Simulation summary

gaseous AlH(NEt2), name: (diethylamido)hydridoaluminium; binary-encounter-Bethe (BEB) theory on G0W0 levels//ωB97X-D3(BJ) (remark: not checked against measurements); total cross section for ionization by electron impact at 8 eV: 0.0739 Å²; total cross section for ionization by electron impact at 10 eV: 0.719 Å²; total cross section for ionization by electron impact at 12 eV: 1.48 Å²; total cross section for ionization by electron impact at 15 eV: 3.54 Å²; total cross section for ionization by electron impact at 20 eV: 7.72 Å²; total cross section for ionization by electron impact at 30 eV: 13.5 Å²
gaseous Fe(acac)2, name: bis(acetylacetonato)iron; binary-encounter-Bethe (BEB) theory on G0W0 levels//ωB97X-D3(BJ) (remark: not checked against measurements); total cross section for ionization by electron impact at 8 eV: 0.0353 Å²; total cross section for ionization by electron impact at 10 eV: 0.598 Å²; total cross section for ionization by electron impact at 12 eV: 1.77 Å²; total cross section for ionization by electron impact at 15 eV: 4.58 Å²; total cross section for ionization by electron impact at 20 eV: 11.7 Å²; total cross section for ionization by electron impact at 30 eV: 22.6 Å²
gaseous Co(NMe2)2, name: bis(dimethylamido)cobalt; binary-encounter-Bethe (BEB) theory on G0W0 levels//ωB97X-D3(BJ) (remark: not checked against measurements); total cross section for ionization by electron impact at 8 eV: 0.122 Å²; total cross section for ionization by electron impact at 10 eV: 0.817 Å²; total cross section for ionization by electron impact at 12 eV: 1.77 Å²; total cross section for ionization by electron impact at 15 eV: 3.83 Å²; total cross section for ionization by electron impact at 20 eV: 8.42 Å²; total cross section for ionization by electron impact at 30 eV: 15.0 Å²
gaseous Ge(hmds), name: (bis(trimethylsilyl)amido)germanium; binary-encounter-Bethe (BEB) theory on G0W0 levels//ωB97X-D3(BJ) (remark: not checked against measurements); total cross section for ionization by electron impact at 8 eV: 0.538 Å²; total cross section for ionization by electron impact at 10 eV: 1.19 Å²; total cross section for ionization by electron impact at 12 eV: 2.59 Å²; total cross section for ionization by electron impact at 15 eV: 6.25 Å²; total cross section for ionization by electron impact at 20 eV: 14.2 Å²; total cross section for ionization by electron impact at 30 eV: 24.5 Å²
gaseous YCl2(NiPr2), name: dichloro(diisopropylamido)yttrium; binary-encounter-Bethe (BEB) theory on Hartree-Fock orbitals with an ωB97M-V threshold (remark: not checked against measurements); total cross section for ionization by electron impact at 8 eV: 0.00541 Å²; total cross section for ionization by electron impact at 10 eV: 0.400 Å²; total cross section for ionization by electron impact at 12 eV: 0.888 Å²; total cross section for ionization by electron impact at 15 eV: 3.63 Å²; total cross section for ionization by electron impact at 20 eV: 9.68 Å²; total cross section for ionization by electron impact at 30 eV: 18.4 Å²
gaseous HfF(NH3), name: amminefluorohafnium; binary-encounter-Bethe (BEB) theory on G0W0 levels//ωB97X-D3(BJ) (remark: not checked against measurements); total cross section for ionization by electron impact at 8 eV: 1.90 Å²; total cross section for ionization by electron impact at 10 eV: 3.48 Å²; total cross section for ionization by electron impact at 12 eV: 4.67 Å²; total cross section for ionization by electron impact at 15 eV: 6.05 Å²; total cross section for ionization by electron impact at 20 eV: 7.96 Å²; total cross section for ionization by electron impact at 30 eV: 10.2 Å²
gaseous Nb(NMe2)4, name: tetrakis(dimethylamido)niobium; binary-encounter-Bethe (BEB) theory on Hartree-Fock orbitals with an ωB97M-V threshold (remark: not checked against measurements); total cross section for ionization by electron impact at 8 eV: 0.383 Å²; total cross section for ionization by electron impact at 10 eV: 1.17 Å²; total cross section for ionization by electron impact at 12 eV: 2.52 Å²; total cross section for ionization by electron impact at 15 eV: 5.48 Å²; total cross section for ionization by electron impact at 20 eV: 12.9 Å²
gaseous SiMe2(NEt2), name: (diethylamido)dimethylsilicon; binary-encounter-Bethe (BEB) theory on G0W0 levels//ωB97X-D3(BJ) (remark: not checked against measurements); total cross section for ionization by electron impact at 8 eV: 0.264 Å²; total cross section for ionization by electron impact at 10 eV: 0.813 Å²; total cross section for ionization by electron impact at 12 eV: 1.60 Å²; total cross section for ionization by electron impact at 15 eV: 3.98 Å²; total cross section for ionization by electron impact at 20 eV: 9.64 Å²; total cross section for ionization by electron impact at 30 eV: 17.6 Å²
gaseous Fe(CO)4(NMe3), name: tetracarbonyl(trimethylamine)iron; binary-encounter-Bethe (BEB) theory on Hartree-Fock orbitals with an ωB97M-V threshold (remark: not checked against measurements; its ionization threshold is unsure); total cross section for ionization by electron impact at 8 eV: 0.194 Å²; total cross section for ionization by electron impact at 10 eV: 0.682 Å²; total cross section for ionization by electron impact at 12 eV: 1.12 Å²; total cross section for ionization by electron impact at 15 eV: 2.00 Å²; total cross section for ionization by electron impact at 20 eV: 5.41 Å²; total cross section for ionization by electron impact at 30 eV: 12.8 Å²
gaseous WF(OH), name: fluoro(hydroxo)tungsten; binary-encounter-Bethe (BEB) theory on G0W0 levels//ωB97X-D3(BJ) (remark: not checked against measurements; a ground state's spin is unsure); total cross section for ionization by electron impact at 8 eV: 0.144 Å²; total cross section for ionization by electron impact at 10 eV: 0.804 Å²; total cross section for ionization by electron impact at 12 eV: 1.61 Å²; total cross section for ionization by electron impact at 15 eV: 2.68 Å²; total cross section for ionization by electron impact at 20 eV: 4.52 Å²; total cross section for ionization by electron impact at 30 eV: 6.91 Å²
gaseous Mo(CO)4(NH3), name: amminetetracarbonylmolybdenum; binary-encounter-Bethe (BEB) theory on G0W0 levels//ωB97X-D3(BJ) (remark: not checked against measurements); total cross section for ionization by electron impact at 8 eV: 0.280 Å²; total cross section for ionization by electron impact at 10 eV: 1.49 Å²; total cross section for ionization by electron impact at 12 eV: 2.58 Å²; total cross section for ionization by electron impact at 15 eV: 4.27 Å²; total cross section for ionization by electron impact at 20 eV: 8.61 Å²; total cross section for ionization by electron impact at 30 eV: 15.2 Å²
gaseous Ru(tBu-dad), name: (1,4-di-tert-butyl-1,4-diazabutadiene)ruthenium; binary-encounter-Bethe (BEB) theory on G0W0 levels//ωB97X-D3(BJ) (remark: not checked against measurements; a ground state's spin is unsure); total cross section for ionization by electron impact at 8 eV: 1.50 Å²; total cross section for ionization by electron impact at 10 eV: 3.43 Å²; total cross section for ionization by electron impact at 12 eV: 5.53 Å²; total cross section for ionization by electron impact at 15 eV: 10.2 Å²; total cross section for ionization by electron impact at 20 eV: 19.4 Å²; total cross section for ionization by electron impact at 30 eV: 31.9 Å²
gaseous Hf(EtCp)(NMe2), name: (dimethylamido)(ethylcyclopentadienyl)hafnium; binary-encounter-Bethe (BEB) theory on G0W0 levels//ωB97X-D3(BJ) (remark: not checked against measurements; spin-contaminated); total cross section for ionization by electron impact at 8 eV: 1.39 Å²; total cross section for ionization by electron impact at 10 eV: 3.22 Å²; total cross section for ionization by electron impact at 12 eV: 5.21 Å²; total cross section for ionization by electron impact at 15 eV: 8.94 Å²; total cross section for ionization by electron impact at 20 eV: 16.0 Å²; total cross section for ionization by electron impact at 30 eV: 25.6 Å²
gaseous TiMeF, name: fluoro(methyl)titanium; binary-encounter-Bethe (BEB) theory on G0W0 levels//ωB97X-D3(BJ) (remark: not checked against measurements); total cross section for ionization by electron impact at 8 eV: 0.0577 Å²; total cross section for ionization by electron impact at 10 eV: 0.355 Å²; total cross section for ionization by electron impact at 12 eV: 0.870 Å²; total cross section for ionization by electron impact at 15 eV: 1.80 Å²; total cross section for ionization by electron impact at 20 eV: 3.73 Å²; total cross section for ionization by electron impact at 30 eV: 6.27 Å²
gaseous Ru(acac)3, name: tris(acetylacetonato)ruthenium; binary-encounter-Bethe (BEB) theory on Hartree-Fock orbitals with an ωB97M-V threshold (remark: not checked against measurements); total cross section for ionization by electron impact at 8 eV: 0.0948 Å²; total cross section for ionization by electron impact at 10 eV: 0.797 Å²; total cross section for ionization by electron impact at 12 eV: 2.08 Å²
gaseous Al(OAc)2, name: bis(acetato)aluminium; binary-encounter-Bethe (BEB) theory on G0W0 levels//ωB97X-D3(BJ) (remark: not checked against measurements); total cross section for ionization by electron impact at 8 eV: 0.122 Å²; total cross section for ionization by electron impact at 10 eV: 0.486 Å²; total cross section for ionization by electron impact at 12 eV: 0.829 Å²; total cross section for ionization by electron impact at 15 eV: 2.12 Å²; total cross section for ionization by electron impact at 20 eV: 5.57 Å²; total cross section for ionization by electron impact at 30 eV: 11.2 Å²
gaseous RuH(iPr-amd)(CO)2, name: dicarbonyl(N,N'-diisopropylacetamidinato)hydridoruthenium; binary-encounter-Bethe (BEB) theory on Hartree-Fock orbitals with an ωB97M-V threshold (remark: not checked against measurements); total cross section for ionization by electron impact at 8 eV: 0.145 Å²; total cross section for ionization by electron impact at 10 eV: 0.566 Å²; total cross section for ionization by electron impact at 12 eV: 1.25 Å²; total cross section for ionization by electron impact at 15 eV: 3.76 Å²; total cross section for ionization by electron impact at 20 eV: 10.4 Å²; total cross section for ionization by electron impact at 30 eV: 21.5 Å²
gaseous Cu(acac)(NH3), name: (acetylacetonato)(ammine)copper; binary-encounter-Bethe (BEB) theory on Hartree-Fock orbitals with an ωB97M-V threshold (remark: not checked against measurements; its ionization threshold is unsure); total cross section for ionization by electron impact at 8 eV: 0.0827 Å²; total cross section for ionization by electron impact at 10 eV: 0.620 Å²; total cross section for ionization by electron impact at 12 eV: 1.20 Å²
gaseous MoCp(allyl), name: (allyl)(cyclopentadienyl)molybdenum; binary-encounter-Bethe (BEB) theory on Hartree-Fock orbitals with an ωB97M-V threshold (remark: not checked against measurements; a ground state's spin is unsure); total cross section for ionization by electron impact at 8 eV: 0.392 Å²; total cross section for ionization by electron impact at 10 eV: 1.30 Å²
gaseous GeCl(NMe2)2, name: chlorobis(dimethylamido)germanium; binary-encounter-Bethe (BEB) theory on G0W0 levels//ωB97X-D3(BJ) (remark: not checked against measurements); total cross section for ionization by electron impact at 8 eV: 0.00404 Å²; total cross section for ionization by electron impact at 10 eV: 0.530 Å²; total cross section for ionization by electron impact at 12 eV: 1.52 Å²; total cross section for ionization by electron impact at 15 eV: 4.09 Å²; total cross section for ionization by electron impact at 20 eV: 9.56 Å²; total cross section for ionization by electron impact at 30 eV: 17.3 Å²
gaseous CoCp(CO)(NMe3), name: carbonyl(cyclopentadienyl)(trimethylamine)cobalt; binary-encounter-Bethe (BEB) theory on G0W0 levels//ωB97X-D3(BJ) (remark: not checked against measurements; a ground state's spin is unsure); total cross section for ionization by electron impact at 8 eV: 0.368 Å²; total cross section for ionization by electron impact at 10 eV: 1.36 Å²; total cross section for ionization by electron impact at 12 eV: 2.52 Å²; total cross section for ionization by electron impact at 15 eV: 5.13 Å²; total cross section for ionization by electron impact at 20 eV: 11.3 Å²; total cross section for ionization by electron impact at 30 eV: 20.8 Å²
gaseous WH, name: tungsten monohydride; binary-encounter-Bethe (BEB) theory on Hartree-Fock orbitals with an ωB97M-V threshold (remark: not checked against measurements; its ionization threshold is unsure); total cross section for ionization by electron impact at 8 eV: 0.0126 Å²; total cross section for ionization by electron impact at 10 eV: 0.766 Å²; total cross section for ionization by electron impact at 12 eV: 1.78 Å²; total cross section for ionization by electron impact at 15 eV: 3.30 Å²
gaseous BH(OiPr), name: hydrido(isopropoxo)boron; binary-encounter-Bethe (BEB) theory on G0W0 levels//ωB97X-D3(BJ) (remark: not checked against measurements); total cross section for ionization by electron impact at 8 eV: 0.0109 Å²; total cross section for ionization by electron impact at 10 eV: 0.266 Å²; total cross section for ionization by electron impact at 12 eV: 0.504 Å²; total cross section for ionization by electron impact at 15 eV: 1.43 Å²; total cross section for ionization by electron impact at 20 eV: 4.12 Å²; total cross section for ionization by electron impact at 30 eV: 8.21 Å²
gaseous Ir(Me-amd)(CO)2, name: dicarbonyl(N,N'-dimethylacetamidinato)iridium; binary-encounter-Bethe (BEB) theory on G0W0 levels//ωB97X-D3(BJ) (remark: not checked against measurements); total cross section for ionization by electron impact at 8 eV: 0.0768 Å²; total cross section for ionization by electron impact at 10 eV: 1.06 Å²; total cross section for ionization by electron impact at 12 eV: 2.55 Å²; total cross section for ionization by electron impact at 15 eV: 5.11 Å²; total cross section for ionization by electron impact at 20 eV: 11.0 Å²; total cross section for ionization by electron impact at 30 eV: 19.7 Å²